At the DD-r²SCANH with spin-orbit coupling level, Li3Zr3Rh3Sn2Si (Imm2) shows a theoretical E_gap of 1.8 eV.